interstitial boron just below the iridium (100) surface, areal boron concentration 1.7 nm⁻², lowest-energy configuration with the atom in the first 2.15 Å below the surface by rev-vdW-DF2 (remark: the real surface reconstructs, unlike this one; a host atom moved far off its site) → lowest of the three B normal-mode frequencies in a rigid host 221 cm^-1, B vib. freq. (fixed host, 2nd highest of 3 modes) 335 cm^-1, highest of three vibrational eigenfrequencies with only the B atom free to move 748 cm^-1